m-HfO₂(-111) fluorinated to 18.3 F per nm², ligand transfer F* + SiF2Cl2 → Cl* + SiF3Cl, which hands Cl to a top Hf atom (originally bonded to 5 F and 3 O), simulation cell with a 1.31 nm² cross-section parallel to the surface by RPBE//r2SCAN+rVV10 (remark: r2SCAN+rVV10 missed its lab check on barriers; other bonds change too; the barrier may be largely the molecule's release from another site; the product has a lower form; the starting site has a lower form; the surface is metastable, as it has a lower form) -> maximum energy climb along the path through desorption, from any state to a later one 1.70 eV
YAl3N4 (Cm), Ba on Y's site, an ordered alloy, with the pure elements as reservoirs by rev-vdW-DF2 with HSE06 band edges (remark: not checked against measurements) -> defect formation energy E^f for a mid-gap Fermi level 5.24 eV, favoured charge state with the Fermi energy at the middle of the band gap -1 e
elemental silicon, Bi on a lattice site adjacent to the N interstitial, spin-polarized, total moment 1 μB at charge state +1 and 0 μB at charge state 0 by DFT-r2SCAN (remark: such barriers missed their lab check, and real ones can be far lower) -> classical hole capture barrier at charge 0 from the configuration coordinate diagram 0.01 eV, Marcus barrier for valence-band hole capture by the 0 charge state 0.02 eV
rhombohedral lanthanum aluminum oxide (R-3c), Cr dopant on an Al site, spin-polarized, total moment 2 μB at charge state +1 and 3 μB at charge state 0 by DFT-HSE06 (remark: such values missed their lab check) -> FWHM at 0 K of the luminescence from electron capture by a centre of charge +1 0.56 eV
zinc monoxide, Pd dopant on a Zn site, charge 0, spin 1, about Cs symmetry, nucleus: Zn with 4 O at 1.97 to 1.98 Å, 3.2 Å from the atom with the most spin by PBEsol on HSE06 geometries -> ⁶⁷Zn electric quadrupole coupling e²qQ/h 3.43 MHz, net spin within the atom's Voronoi cell 0.005 electrons
adsorbed layer of C atoms on Ir(100), 1.19 nm² of surface per periodic cell by rev-vdW-DF2 (remark: the surface itself rearranges) -> work function of the adsorbate-covered surface at 10.1 per nm² 5.32 eV, mean atoms-in-molecules (Bader) net charge per adsorbate at 10.1 per square nanometre -0.55 e, work function of the adsorbate-covered surface at 15.1 per nm² 5.46 eV, mean atoms-in-molecules (Bader) net charge per adsorbate at 15.1 per square nanometre -0.50 e
Mo(N(CH3)2)4 adsorbed on Mo(321) precovered with 6.6 CO per nm², 1.67 nm² cell by rev-vdW-DF2 (remark: the layer rearranges into a higher form than its reference, and a lower one may exist) -> net atoms-in-molecules (AIM) charge of the adsorbate -0.09 e, adsorption-induced work function shift Δφ -1.24 eV, largest harmonic frequency of the adsorbed species 3110 cm-1
surface obtained from clean α-Al₂O₃(1-102) by exchanging 1.6 O/nm² for 2 Cl apiece, simulation cell with a 1.22 nm² cross-section parallel to the surface by r2SCAN+rVV10 (remark: a rebuilt layer, which a real surface needn't reach) -> vacuum potential energy step change from the unmodified surface, relative to the deep-slab potential 0.98 eV
niobium disilicide (P6₂22), bound B–vacancy pair, with the vacancy on the Nb site,, B adjacent to 4 Si by DFT-r2SCAN -> partial charge on boron from Bader analysis -2.17 e, V_Bader(B) 14.0 Å3
cubic SrTiO3 (Pm-3m), Cd on Sr's site by DFT-HSE06 (remark: the carriers may be the host's own; a charge may not be stable) -> maximum stable charge state, q_max 2 e
α-cristobalite SiO₂(101) with a single-silanol density of 4.9 nm⁻², band of the bend of OH bonded to Si (mixed with the motion of the slab's own bonds; the 3rd highest in wavenumber of 3 such; one mode per cell) at the reacting site after the step Ge-O-H* + HfCl4 → Ge-O-HfCl3* + HCl (earlier: GeCl4 binds at O-H and loses Cl as HCl, then H2O replaces the grafted group's Cl with OH, releasing HCl (three times)), cell covering 1.6 square nanometres by r2SCAN+rVV10 (remark: not checked against measurements; the product may have lower forms; less sure, as it couples to atoms that were held) -> out-of-plane IR intensity per cell 75 km/mol
gas-phase protolysis MoO2(acac)2 + HI → MoO2(acac)I + Hacac, Hacac: acetylacetone (enol), acac: acetylacetonate by ωB97X-D3(BJ) -> Mo-I distance (new bond, first product) 2.65 Å, Mo–I Mayer bond order in the first product (new bond) 1.09, q_Hirshfeld(Mo) in product 1 0.87 e, d(H–O) of the new bond in the second product 1.01 Å, Mayer bond index for the H-O bond formed in the second product 0.86
initially bare GaAs(110), after adsorbing 8.9 O per nm², reaction O(g) → O(surface), 1.35 nm² cell by rev-vdW-DF2//r2SCAN+rVV10 (remark: r2SCAN+rVV10 missed its lab check on metals; a rebuilt layer, which a real surface needn't reach) -> integral reaction energy at this coverage, averaged from zero coverage -5.56 eV
a-InGaO (In:Ga = 3:1), O atom (bonded to 2 In and 1 Ga; 3.95 Å from the defect) at interstitial H (charge -1; as a hydroxyl; nearest metals Ga at 2.3 Å, In at 2.4 Å, Ga at 2.6 Å, In at 2.6 Å and In at 3.4 Å) by HSE06 on r2SCAN geometries (remark: such values missed their lab check; a learned potential made the glass; it may ionize in a larger cell; metals trap two of the electrons, and in HSE06 such forms are almost never as stable as charge +1) -> ¹⁷O C_Q 4.93 MHz
m-HfO₂(-111) fluorinated to 18.3 F per nm², reaction Hf(NH2)* + 3 F* → Hf vacancy + HfF3(NH2)(g) at a top Hf atom (originally bonded to 6 F; already out on the surface, 6.3 Å from its lattice site), with surface reconstruction, 1.31 nm² surface cell by RPBE//r2SCAN+rVV10 (remark: not checked against measurements; the surface has many rebuilt forms, and lower ones may exist; the surface is metastable, as it has a lower form) -> E_des of the etch product 1.08 eV
amorphous InGaZnO4, reaction In-O + HBr → In-Br + H-O of one molecule with one In-O bond, lowest found in a search over such bonds by rev-vdW-DF2 on r2SCAN+rVV10 geometries (remark: the same calculation in r2SCAN+rVV10 missed its lab check on reaction energies; a learned potential made the glass; the search is unsure in glasses with a metal; includes a lasting rearrangement of the glass) -> energy of the product minus that of the free molecule plus the empty glass 0.08 eV
wurtzite Zn0.67Mg0.33O with Si on 4.17% of the cation sites and compensating vacancies on 4.17% of the cation sites, stress-free, one quasi-random Zn28Mg16Si2O48 cell by r2SCAN+rVV10 (remark: not checked against measurements) -> static dielectric constant perpendicular to c at fixed strain 7.46, εzz (static, z ∥ c) at constant strain 8.56
yttrium(III) oxide (Ia-3), cubic bixbyite, relaxed uniaxial tension in the [100] direction by DFT-r2SCAN (remark: past the first instability in r2SCAN) -> bond distance r_Y–O (bond with the largest elongation, ε_tensile = 24.4%) 2.907 Å, bond distance r_Y–O (bond with the largest elongation, ε_tensile = 25%) 2.964 Å
C (Fd-3m), Y on C's site, charge 0, spin 1/2, about Cs symmetry, nucleus: C with 4 C at 1.49 to 1.59 Å and 1 Y at 2.43 Å, 1.49 Å from the atom with the most spin, mean of 2 alike by DFT-HSE06 -> ¹³C Fermi contact term a -13.9 MHz, dipolar part of the ¹³C hyperfine interaction, (A∥ − A_iso)/2 1.18 MHz, net spin within the atom's Voronoi cell -0.001 electrons, integrated s spin density inside the atomic PAW sphere -0.002 electrons, net p-electron spin within the atom's projector augmented-wave sphere -0.007 electrons
a-Y₂Si₂O₇, one Ne atom, deepest energy well in a single cell, centered 2.5 Å from the closest atom of the undisturbed matrix, with a closest contact of 2.59 Å between Ne and O by r2SCAN+rVV10 (remark: not checked against measurements; a learned potential made the glass) -> dissolution energy (referenced to the free gas, negative if favorable) 0.00 eV, zero-point energy correction to the solution energy 0.03 eV
a-GaZnO (Ga:Zn = 1:5), Zn atom (bonded to 4 O; 3.67 Å from the defect) at an O vacancy holding two H (charge 0; as two H on metals; the missing O was bonded to 4 Zn; nearest metals Zn at 2.0 Å, Zn at 2.1 Å, Zn at 2.4 Å, Zn at 2.8 Å and Zn at 2.9 Å) by DFT-r2SCAN (remark: such values missed their lab check; a learned potential made the glass; includes a lasting rearrangement of the glass) -> C_Q(⁶⁷Zn) 20.2 MHz, asymmetry parameter of the nuclear quadrupole interaction 0.60
BaTiO₃ (perovskite, 8 f.u.) with 1 Mg-for-Ti and 1 W-for-Ti substitutions, space group Cm, lowest-energy configuration sampled, fully relaxed at zero pressure by r2SCAN+rVV10 (remark: not checked against measurements) -> mean bond distance around Ba 2.837 Å, minimum Ba bond distance d_min 2.744 Å, effective coordination number of Ba 11.8, greatest distance of any Ba atom from its ideal site 0.14 Å, mean bond distance around Ti 1.951 Å, minimum Ti bond distance d_min 1.832 Å
germanium, Er on a lattice site, q = +1, Er relaxed off-site, no electron–phonon scattering, defect density 1e20 cm⁻³ by r2SCAN + T-matrix and Boltzmann transport (remark: this method missed its lab check on dopants that give free carriers; rough, as its electronic state depends on the k-points; sensitive to a small gap between the defect's levels; its structure depends on the supercell's size) -> mean defect scattering rate of 0.5 THz phonons 0.24 ns⁻¹, mean defect scattering rate of 1 THz phonons 66 ns⁻¹, mean defect scattering rate of 1.5 THz phonons 86 ns⁻¹, mean defect scattering rate of 2 THz phonons 120 ns⁻¹, mean defect scattering rate of 3 THz phonons 94 ns⁻¹, mean defect scattering rate of 4 THz phonons 40 ns⁻¹
diamond(110) covered with H, neutral Al atom on C's site, cell cross-section 1.07 nm² parallel to the surface by r2SCAN+rVV10 -> mean Al–host bond length ⟨d⟩ at a site in the outermost atomic layer 1.97 Å, mean Al–host nearest-neighbor distance in the fifth atomic layer 2.11 Å, average Al bond length to host neighbours in the surface layer, that site's H removed 1.84 Å
gaseous GeF(hmds), name: (bis(trimethylsilyl)amido)fluorogermanium by ωB97M-V//ωB97X-D3(BJ) -> contribution of nitrogen 2p atomic orbitals to the molecular orbital that loses an electron on vertical ionization 54 %, contribution of carbon 2p atomic orbitals to the molecular orbital that loses an electron on vertical ionization 26 %, contribution of germanium 4p atomic orbitals to the molecular orbital that loses an electron on vertical ionization 8 %, RMS radius of the vertically ionized orbital 2.1 Å
CH₃CHI on the (0001) face of ruthenium precovered by 1,3-cyclohexadiene at 1.9 per nm², 1.59 nm² cell, chd: 1,3-cyclohexadiene by rev-vdW-DF2 (remark: an adsorbed state may be short-lived) -> net atoms-in-molecules (AIM) charge of the adsorbate -0.11 e, adsorption-induced work function shift Δφ 0.33 eV, largest harmonic frequency of the adsorbed species 3017 cm-1
amorphous oxide with a metal composition of In:Ga:Zn = 1:4:1, H atom (neighbours Ga at 1.57 Å (which has 4 O); nearest O at 2.48 and 2.48 Å) at an O vacancy with one H 2.3 Å away (charge 0; as H on metal; the missing O was bonded to 1 In and 2 Ga; the metals nearest to the vacant site are Ga at 1.7 Å, Ga at 2.0 Å, In at 2.2 Å, Zn at 3.1 Å and Ga at 3.2 Å) by DFT-r2SCAN (remark: not checked against measurements; a learned potential made the glass; this form is never the stable one in HSE06) -> Fermi contact term of the ¹H hyperfine interaction 131 MHz, principal ¹H hyperfine coupling constant of least magnitude 128 MHz, intermediate-magnitude principal value of the ¹H hyperfine tensor 129 MHz, largest-magnitude principal value of the ¹H hyperfine tensor 135 MHz
beta-trisilicon tetranitride, Rh interstitial, charge 0, spin 1/2, about C1 symmetry, nucleus: Si with 4 N at 1.74 to 1.76 Å, 2.52 Å from the atom with the most spin by DFT-HSE06 (remark: the isotropic part lacks core polarization) -> ²⁹Si principal hyperfine coupling constant (smallest in magnitude) 4.95 MHz, ²⁹Si principal hyperfine coupling constant (intermediate in magnitude) 5.20 MHz, largest-magnitude principal value of the ²⁹Si hyperfine tensor 5.96 MHz
the reaction H2* → 2 H* on Ni-terminated δ-Ni2Si(100) (axes b < a < c) precovered with 11.5 H per nm², 1.05 nm² cell by harmonic transition-state theory on RPBE//rev-vdW-DF2 -> log10 of the rate constant of the forward reaction in s⁻¹ at 200 °C 7.1, log10 of the rate constant of the forward reaction in s⁻¹ at 300 °C 8.1, log10 of the rate constant of the forward reaction in s⁻¹ at 400 °C 8.9, log10 of the reverse rate constant in s⁻¹ at 300 °C, per site at unit coverages 12.9, log10 of the unblocked reaction probability per gas-surface encounter at 300 °C (no blocking by the layer) -6.7
AlN₂Ti (I4₁/amd), vacancy-assisted Ga migration, ordered compound, not a random alloy, X_N–V_N pair (X = migrating atom) by PBEsol on r2SCAN geometries (remark: not checked against measurements; activation energies built on it missed their lab check) -> migration energy for three-dimensional diffusion 3.38 eV, maximum saddle-point energy of the dopant-moving jumps, with the lowest dopant–vacancy pair as zero 0.93 eV
Al2O3 on Al0.25Ga0.75N(0001), Al atom (bonded to 4 O at 1.74 to 1.85 Å; 3.3 Å from the defect's centre; 4.8 Å into the amorphous Al2O3 from the interface at the Ga face (0001) of Al0.25Ga0.75N) at interstitial H (charge +1; 4.9 Å into the amorphous Al2O3 from the interface at the N face (000-1) of Al0.25Ga0.75N) in a stack by r2SCAN ΔSCF on HSE06 geometries (remark: atoms' shifts narrowly missed their lab check; one small model of the interface; the glass has partly ordered; the frozen core made Al's shifts 12% off in test molecules) -> EB(Al 2p, with defect) − EB(Al 2p, same atom without defect) 0.38 eV
Al(iPr-amd)Cl₂/NiAl(100) (Al-terminated), iPr-amd: N,N'-diisopropylacetamidinate by rev-vdW-DF2 (remark: this method missed its lab check) -> E_ads (negative if bound) -2.64 eV, formation energy E_f with respect to solid aluminum and gaseous CH₄, NH₃, HCl and H₂ 0.38 eV